Crystal & Symmetry & Method & Heat of formation [eV/atom] \\
\hline
Ba4NiBiO8 & Cmmm & r²SCAN & -2.22 \\